Relaxed structures from a DFT study of Ag on Ge's site at the Lomer edge dislocation in Ge (Fd-3m)

They can include metastable forms and reference structures, such as a clean host or a free molecule. Learned potentials proposed many of the starting structures, and made any amorphous part.

The defect in the dipole's cell (AgGe559, charge +1), relaxed in r2SCAN:
560
Lattice="19.962 -20.1924 -2.0262 19.9653 20.1924 1.9898 0 0 16.0607" pbc="T T T"
Ge 20.049 -18.037 -0.016
Ge 18.167 -16.552 -0.018
Ge 22.153 -16.592 -0.02
Ge 20.496 -12.268 -0.019
Ge 24.504 -12.268 -0.022
Ge 16.596 -12.206 -0.015
Ge 12.66 -12.091 -0.014
Ge 14.665 -10.767 -0.017
Ge 18.569 -10.786 -0.018
Ge 22.504 -10.814 -0.022
Ge 26.572 -10.842 -0.024
Ge 8.646 -6.78 -0.008
Ge 12.642 -6.779 -0.014
Ge 16.526 -6.606 -0.017
Ge 20.409 -6.468 -0.021
Ge 24.445 -6.432 -0.023
Ge 28.576 -6.301 -0.025
Ge 32.673 -6.32 -0.028
Ge 10.644 -5.483 -0.011
Ge 6.779 -5.273 -0.007
Ge 14.51 -5.271 -0.014
Ge 18.361 -5.048 -0.02
Ge 22.355 -5.005 -0.021
Ge 34.824 -4.959 -0.029
Ge 26.422 -4.94 -0.024
Ge 30.64 -4.784 -0.027
Ge 9.397 -1.319 -0.01
Ge 11.889 -1.319 -0.011
Ge 5.64 -0.826 -0.002
Ge 15.642 -0.823 -0.016
Ge 1.611 -0.749 0.001
Ge 19.672 -0.733 -0.018
Ge 27.904 -0.688 -0.031
Ge 37.502 -0.694 -0.032
Ge 23.701 -0.561 0.006
Ge 33.399 -0.56 -0.029
Ge 28.822 2.553 1.945
Ge 26.773 3.803 1.938
Ge 19.684 -19.445 1.992
Ge 22.337 -15.157 1.988
Ge 18.358 -15.133 1.991
Ge 20.396 -13.698 1.988
Ge 24.426 -13.736 1.985
Ge 16.523 -13.578 1.992
Ge 10.641 -9.437 1.995
Ge 14.668 -9.426 1.991
Ge 18.572 -9.388 1.989
Ge 22.508 -9.359 1.984
Ge 26.577 -9.336 1.983
Ge 30.612 -9.335 1.982
Ge 8.628 -8.112 1.999
Ge 12.658 -8.112 1.993
Ge 16.594 -7.978 1.99
Ge 20.501 -7.903 1.985
Ge 24.509 -7.907 1.982
Ge 28.591 -7.822 1.982
Ge 10.644 -4.181 1.997
Ge 6.87 -3.912 2.001
Ge 14.418 -3.911 1.994
Ge 18.173 -3.631 1.985
Ge 22.177 -3.547 1.966
Ge 26.328 -3.472 1.983
Ge 34.963 -3.496 1.979
Ge 30.662 -3.282 2.009
Ge 8.871 -2.607 1.998
Ge 12.417 -2.606 1.997
Ge 5.194 -2.223 2.006
Ge 16.094 -2.219 1.992
Ge 20.051 -2.136 1.988
Ge 24.127 -2.056 1.977
Ge 37.155 -2.112 1.975
Ge 28.361 -2.013 1.974
Ge 32.995 -1.979 1.98
Ge 8.274 1.968 2.002
Ge 13.003 1.968 1.995
Ge 4.107 2.11 2.007
Ge 17.163 2.116 1.993
Ge 21.167 2.189 1.999
Ge 25 2.177 1.96
Ge 36.059 2.219 1.976
Ge 32.379 2.607 1.98
Ge 10.637 3.24 1.999
Ge 6.302 3.494 2.002
Ge 14.969 3.496 1.996
Ge 19.068 3.615 1.996
Ge 23.038 3.687 2.014
Ge 34.382 3.909 1.98
Ge 30.578 4.153 1.97
Ge 8.62 7.829 2.001
Ge 12.667 7.827 1.998
Ge 16.745 7.921 1.995
Ge 20.747 7.927 1.989
Ge 24.657 7.975 1.979
Ge 28.587 8.091 1.978
Ge 10.645 9.336 2
Ge 14.68 9.343 1.997
Ge 18.742 9.376 1.994
Ge 22.685 9.395 1.988
Ge 26.585 9.418 1.984
Ge 30.605 9.415 1.978
Ge 24.734 13.578 1.985
Ge 16.831 13.739 1.996
Ge 20.86 13.698 1.992
Ge 22.897 15.132 1.991
Ge 18.921 15.158 1.994
Ge 20.049 -18.036 4
Ge 18.17 -16.55 3.998
Ge 22.153 -16.592 3.995
Ge 20.495 -12.268 3.996
Ge 24.503 -12.267 3.992
Ge 16.596 -12.206 4
Ge 12.658 -12.094 3.998
Ge 14.664 -10.769 3.997
Ge 18.569 -10.785 3.996
Ge 22.504 -10.814 3.992
Ge 26.571 -10.842 3.99
Ge 8.646 -6.781 4.006
Ge 12.639 -6.783 4.003
Ge 16.525 -6.608 3.998
Ge 20.409 -6.465 3.983
Ge 24.439 -6.439 3.989
Ge 28.572 -6.306 3.992
Ge 32.679 -6.329 3.999
Ge 10.644 -5.483 4.004
Ge 6.779 -5.273 4.008
Ge 14.509 -5.273 4.002
Ge 18.36 -5.048 3.994
Ge 22.359 -5.002 3.983
Ge 34.823 -4.958 3.987
Ge 26.413 -4.947 3.987
Ge 30.643 -4.805 4.001
Ge 9.396 -1.318 4.005
Ge 11.888 -1.318 4.004
Ge 5.639 -0.826 4.013
Ge 15.644 -0.823 3.999
Ge 1.608 -0.748 4.017
Ge 19.682 -0.736 3.998
Ge 23.734 -0.684 4.008
Ge 37.496 -0.692 3.983
Ge 27.853 -0.574 3.96
Ge 33.391 -0.554 3.985
Ge 7.865 0.551 4.01
Ge 13.416 0.553 4.002
Ge 3.762 0.691 4.014
Ge 17.52 0.696 3.998
Ge 21.569 0.758 3.991
Ge 25.612 0.832 3.975
Ge 35.617 0.822 3.983
Ge 29.364 1.309 3.979
Ge 31.857 1.313 3.985
Ge 10.64 4.776 4.007
Ge 6.435 4.958 4.01
Ge 14.844 4.958 4.004
Ge 18.899 5.043 4.003
Ge 22.86 5.091 4.016
Ge 26.721 5.217 3.957
Ge 34.478 5.271 3.986
Ge 30.603 5.463 3.976
Ge 8.591 6.31 4.008
Ge 12.689 6.308 4.006
Ge 16.813 6.457 4.005
Ge 20.829 6.515 4.007
Ge 24.732 6.597 3.985
Ge 28.59 6.739 3.971
Ge 32.601 6.765 3.979
Ge 14.686 10.844 4.006
Ge 18.748 10.825 4.002
Ge 22.688 10.79 3.994
Ge 26.587 10.761 3.989
Ge 24.66 12.207 3.994
Ge 16.75 12.275 4.004
Ge 20.76 12.272 4
Ge 12.679 12.359 4.007
Ge 23.087 16.549 3.999
Ge 19.107 16.592 4.002
Ge 21.209 18.036 3.998
Ge 19.684 -19.445 6.007
Ge 22.337 -15.156 6.003
Ge 18.36 -15.131 6.006
Ge 20.397 -13.695 6.004
Ge 24.426 -13.735 6
Ge 16.524 -13.576 6.008
Ge 10.634 -9.449 6.012
Ge 14.666 -9.429 6.007
Ge 18.572 -9.385 6.001
Ge 22.506 -9.359 5.999
Ge 26.574 -9.338 5.998
Ge 30.611 -9.336 5.997
Ge 8.63 -8.113 6.013
Ge 12.653 -8.12 6.008
Ge 16.593 -7.978 6.005
Ge 20.502 -7.9 5.997
Ge 24.507 -7.909 5.998
Ge 28.588 -7.825 5.998
Ge 10.643 -4.181 6.012
Ge 6.869 -3.912 6.016
Ge 14.418 -3.911 6.009
Ge 18.172 -3.634 6.003
Ge 22.159 -3.59 6.001
Ge 26.28 -3.492 5.998
Ge 34.952 -3.494 5.994
Ge 30.619 -3.249 5.993
Ge 8.87 -2.606 6.013
Ge 12.416 -2.607 6.012
Ge 5.193 -2.223 6.021
Ge 16.094 -2.22 6.006
Ge 20.051 -2.147 6.004
Ge 24.08 -2.11 6.01
Ge 37.148 -2.11 5.99
Ge 28.249 -1.968 5.989
Ge 32.98 -1.97 5.993
Ge 8.274 1.968 6.018
Ge 13.008 1.968 6.01
Ge 4.107 2.11 6.022
Ge 17.177 2.112 6.006
Ge 21.197 2.158 6.002
Ge 25.144 2.223 5.998
Ge 36.062 2.221 5.992
Ge 28.835 2.595 5.988
Ge 32.382 2.601 5.994
Ge 10.64 3.239 6.014
Ge 6.303 3.495 6.018
Ge 14.978 3.493 6.011
Ge 19.092 3.602 6.006
Ge 23.073 3.647 6.002
Ge 26.83 3.895 5.993
Ge 34.384 3.908 5.992
Ge 30.605 4.173 5.991
Ge 8.62 7.829 6.016
Ge 12.668 7.827 6.014
Ge 16.745 7.921 6.012
Ge 20.745 7.933 6.011
Ge 24.662 7.974 5.995
Ge 28.581 8.081 5.986
Ge 10.645 9.336 6.015
Ge 14.68 9.343 6.014
Ge 18.739 9.381 6.013
Ge 22.687 9.393 6
Ge 26.588 9.418 5.997
Ge 30.601 9.409 5.986
Ge 24.734 13.577 6.001
Ge 16.83 13.741 6.012
Ge 20.861 13.699 6.008
Ge 22.898 15.132 6.006
Ge 18.92 15.158 6.009
Ge 20.05 -18.037 8.015
Ge 22.153 -16.592 8.01
Ge 18.17 -16.55 8.013
Ge 20.495 -12.266 8.012
Ge 24.502 -12.267 8.008
Ge 16.599 -12.201 8.015
Ge 12.66 -12.094 8.021
Ge 14.665 -10.766 8.017
Ge 18.573 -10.777 8.014
Ge 22.503 -10.812 8.01
Ge 26.57 -10.843 8.007
Ge 8.645 -6.782 8.023
Ge 12.638 -6.784 8.015
Ge 16.523 -6.608 8.014
Ge 20.4 -6.48 8.01
Ge 24.434 -6.445 8.008
Ge 28.565 -6.306 8.006
Ge 32.665 -6.313 8.003
Ge 10.643 -5.484 8.018
Ge 6.779 -5.274 8.022
Ge 14.507 -5.275 8.015
Ge 18.358 -5.051 8.012
Ge 22.343 -5.026 8.012
Ge 26.408 -4.952 8.008
Ge 34.817 -4.955 8.001
Ge 30.616 -4.776 8.004
Ge 9.397 -1.318 8.02
Ge 11.889 -1.318 8.019
Ge 5.639 -0.826 8.028
Ge 15.647 -0.823 8.013
Ge 1.608 -0.748 8.032
Ge 19.686 -0.742 8.012
Ge 23.733 -0.686 8.01
Ge 37.495 -0.692 7.999
Ge 27.841 -0.559 8.004
Ge 33.39 -0.554 8.001
Ge 7.865 0.551 8.025
Ge 13.419 0.552 8.017
Ge 3.762 0.691 8.03
Ge 17.526 0.694 8.014
Ge 21.572 0.753 8.012
Ge 25.614 0.822 8.006
Ge 35.618 0.824 7.999
Ge 29.366 1.314 8.001
Ge 31.858 1.316 8.004
Ge 10.642 4.775 8.022
Ge 6.435 4.958 8.025
Ge 14.849 4.956 8.018
Ge 18.91 5.033 8.013
Ge 22.884 5.065 8.007
Ge 26.742 5.264 8.003
Ge 34.478 5.27 8.001
Ge 30.613 5.471 8.001
Ge 8.591 6.31 8.023
Ge 12.692 6.307 8.02
Ge 16.821 6.451 8.017
Ge 20.847 6.498 8.012
Ge 24.732 6.605 8.007
Ge 28.612 6.766 8.005
Ge 32.608 6.773 7.999
Ge 14.687 10.842 8.024
Ge 18.745 10.832 8.017
Ge 22.691 10.788 8.009
Ge 26.589 10.759 8.006
Ge 24.662 12.205 8.008
Ge 16.747 12.278 8.019
Ge 20.762 12.27 8.014
Ge 12.681 12.355 8.028
Ge 23.086 16.549 8.014
Ge 19.102 16.592 8.017
Ge 21.206 18.036 8.013
Ge 19.685 -19.446 10.022
Ge 22.337 -15.156 10.019
Ge 18.359 -15.132 10.022
Ge 20.396 -13.696 10.019
Ge 24.425 -13.735 10.016
Ge 16.525 -13.574 10.021
Ge 10.642 -9.437 10.031
Ge 14.669 -9.425 10.025
Ge 18.574 -9.384 10.027
Ge 22.507 -9.358 10.019
Ge 26.575 -9.338 10.015
Ge 30.611 -9.336 10.01
Ge 8.628 -8.112 10.03
Ge 12.658 -8.111 10.025
Ge 16.595 -7.976 10.023
Ge 20.504 -7.897 10.028
Ge 24.508 -7.908 10.019
Ge 28.588 -7.824 10.014
Ge 10.644 -4.182 10.027
Ge 6.87 -3.912 10.03
Ge 14.419 -3.912 10.022
Ge 18.174 -3.633 10.019
Ge 22.163 -3.586 10.018
Ge 26.282 -3.489 10.015
Ge 34.953 -3.494 10.01
Ge 30.62 -3.248 10.014
Ge 8.871 -2.607 10.027
Ge 12.417 -2.608 10.026
Ge 5.193 -2.224 10.035
Ge 16.095 -2.221 10.02
Ge 20.053 -2.146 10.022
Ge 24.082 -2.104 10.019
Ge 37.149 -2.11 10.005
Ge 28.25 -1.964 10.023
Ge 32.981 -1.97 10.009
Ge 8.275 1.968 10.033
Ge 13.009 1.968 10.024
Ge 4.107 2.11 10.037
Ge 17.179 2.112 10.02
Ge 21.201 2.16 10.018
Ge 25.149 2.227 10.006
Ge 36.063 2.221 10.007
Ge 28.837 2.595 10.012
Ge 32.384 2.601 10.015
Ge 10.64 3.239 10.029
Ge 6.303 3.494 10.033
Ge 14.979 3.493 10.025
Ge 19.094 3.603 10.023
Ge 23.078 3.649 10.016
Ge 26.835 3.9 10.017
Ge 34.384 3.908 10.007
Ge 30.607 4.172 10.011
Ge 8.619 7.829 10.031
Ge 12.668 7.825 10.028
Ge 16.748 7.918 10.022
Ge 20.746 7.933 10.011
Ge 24.662 7.975 10.017
Ge 28.585 8.085 10.022
Ge 10.644 9.335 10.03
Ge 14.684 9.336 10.025
Ge 18.741 9.379 10.019
Ge 22.687 9.394 10.018
Ge 26.589 9.419 10.016
Ge 30.604 9.413 10.016
Ge 24.734 13.576 10.016
Ge 16.827 13.742 10.027
Ge 20.86 13.698 10.022
Ge 22.897 15.131 10.02
Ge 18.918 15.158 10.023
Ge 20.05 -18.037 12.03
Ge 18.169 -16.551 12.028
Ge 22.153 -16.592 12.025
Ge 20.496 -12.267 12.028
Ge 24.504 -12.267 12.024
Ge 16.596 -12.206 12.032
Ge 12.66 -12.092 12.035
Ge 14.664 -10.767 12.031
Ge 18.568 -10.785 12.03
Ge 22.504 -10.813 12.026
Ge 26.571 -10.842 12.023
Ge 8.647 -6.781 12.038
Ge 12.643 -6.778 12.033
Ge 16.528 -6.605 12.031
Ge 20.415 -6.459 12.039
Ge 24.441 -6.436 12.028
Ge 28.572 -6.304 12.021
Ge 32.68 -6.33 12.006
Ge 10.644 -5.483 12.034
Ge 6.779 -5.273 12.038
Ge 14.511 -5.27 12.032
Ge 18.362 -5.046 12.029
Ge 22.364 -4.993 12.043
Ge 34.824 -4.959 12.014
Ge 26.414 -4.943 12.029
Ge 30.645 -4.805 12.006
Ge 9.397 -1.318 12.035
Ge 11.89 -1.319 12.034
Ge 5.639 -0.827 12.043
Ge 15.647 -0.823 12.027
Ge 1.609 -0.749 12.047
Ge 19.688 -0.732 12.026
Ge 23.746 -0.668 12.017
Ge 37.497 -0.693 12.014
Ge 27.849 -0.568 12.049
Ge 33.394 -0.553 12.017
Ge 7.865 0.551 12.04
Ge 13.418 0.552 12.032
Ge 3.762 0.691 12.044
Ge 17.523 0.697 12.029
Ge 21.575 0.763 12.034
Ge 35.619 0.823 12.013
Ge 25.619 0.856 12.043
Ge 29.367 1.309 12.023
Ge 31.859 1.315 12.023
Ge 10.64 4.775 12.036
Ge 6.435 4.958 12.04
Ge 14.845 4.957 12.031
Ge 18.901 5.044 12.024
Ge 22.864 5.092 12
Ge 26.731 5.229 12.044
Ge 34.48 5.273 12.014
Ge 30.606 5.463 12.027
Ge 8.59 6.309 12.039
Ge 12.69 6.307 12.034
Ge 16.815 6.455 12.03
Ge 20.833 6.514 12.016
Ge 24.736 6.599 12.028
Ge 28.599 6.748 12.035
Ge 32.602 6.767 12.019
Ge 14.688 10.839 12.029
Ge 18.749 10.824 12.03
Ge 22.689 10.789 12.026
Ge 26.588 10.76 12.025
Ge 24.661 12.206 12.023
Ge 16.75 12.273 12.032
Ge 20.76 12.271 12.028
Ge 12.682 12.353 12.029
Ge 23.086 16.548 12.029
Ge 19.104 16.591 12.032
Ge 21.207 18.036 12.028
Ge 19.687 -19.446 14.037
Ge 22.337 -15.158 14.034
Ge 18.359 -15.133 14.037
Ge 20.397 -13.697 14.034
Ge 24.426 -13.736 14.031
Ge 16.522 -13.579 14.038
Ge 10.642 -9.436 14.043
Ge 14.668 -9.425 14.038
Ge 18.572 -9.387 14.037
Ge 22.509 -9.358 14.033
Ge 26.577 -9.336 14.03
Ge 30.612 -9.335 14.026
Ge 8.628 -8.112 14.046
Ge 12.657 -8.111 14.04
Ge 16.594 -7.978 14.037
Ge 20.501 -7.903 14.036
Ge 24.51 -7.906 14.034
Ge 28.592 -7.822 14.029
Ge 10.645 -4.181 14.042
Ge 6.871 -3.912 14.046
Ge 14.422 -3.908 14.04
Ge 18.178 -3.628 14.035
Ge 26.331 -3.466 14.033
Ge 34.965 -3.498 14.024
Ge 30.667 -3.282 13.997
Ge 8.872 -2.607 14.042
Ge 12.418 -2.607 14.041
Ge 16.097 -2.217 14.037
Ge 20.055 -2.133 14.037
Ge 37.155 -2.113 14.02
Ge 28.367 -2.013 14.031
Ge 32.997 -1.978 14.021
Ge 8.274 1.968 14.048
Ge 13.004 1.969 14.039
Ge 17.166 2.116 14.034
Ge 21.181 2.197 14.022
Ge 36.061 2.219 14.023
Ge 32.386 2.608 14.028
Ge 10.637 3.239 14.043
Ge 6.302 3.494 14.047
Ge 14.971 3.496 14.04
Ge 19.073 3.614 14.033
Ge 23.064 3.683 13.999
Ge 34.386 3.911 14.019
Ge 30.586 4.155 14.033
Ge 8.62 7.829 14.046
Ge 12.667 7.826 14.042
Ge 16.745 7.92 14.038
Ge 20.748 7.926 14.033
Ge 24.658 7.974 14.034
Ge 28.587 8.091 14.033
Ge 10.645 9.336 14.044
Ge 14.68 9.342 14.041
Ge 18.743 9.375 14.038
Ge 22.686 9.393 14.033
Ge 26.585 9.418 14.032
Ge 30.605 9.416 14.027
Ge 24.735 13.577 14.031
Ge 16.832 13.738 14.04
Ge 20.861 13.697 14.038
Ge 22.897 15.131 14.035
Ge 18.92 15.158 14.039
Ge 22.191 -3.53 14.059
Ge 5.194 -2.223 14.051
Ge 24.141 -2.028 14.06
Ge 4.107 2.109 14.052
Ge 25.036 2.19 14.07
Ge 28.827 2.56 14.052
Ge 26.79 3.826 14.059
Ge 13.414 0.554 16.047
Ge 17.513 0.703 16.045
Ge 21.532 0.804 16.043
Ge 35.621 0.817 16.029
Ge 29.391 1.22 16.029
Ge 31.88 1.316 16.033
Ge 14.844 4.958 16.048
Ge 18.9 5.043 16.043
Ge 22.868 5.067 16.033
Ge 26.73 5.238 16.034
Ge 34.478 5.268 16.031
Ge 30.606 5.468 16.033
Ge 16.814 6.457 16.047
Ge 20.84 6.503 16.042
Ge 24.726 6.595 16.039
Ge 28.599 6.751 16.037
Ge 32.604 6.767 16.03
Ge 14.686 10.843 16.049
Ge 18.748 10.825 16.046
Ge 22.688 10.789 16.04
Ge 26.587 10.761 16.038
Ge 24.66 12.206 16.039
Ge 16.75 12.274 16.048
Ge 20.76 12.271 16.044
Ge 12.679 12.359 16.05
Ge 23.089 16.548 16.044
Ge 19.108 16.591 16.048
Ge 21.209 18.036 16.044
Ge 7.866 0.551 16.055
Ge 3.763 0.691 16.06
Ag 25.837 0.765 16.053
Ge 10.64 4.776 16.051
Ge 6.435 4.958 16.055
Ge 8.591 6.31 16.054
Ge 12.689 6.308 16.05
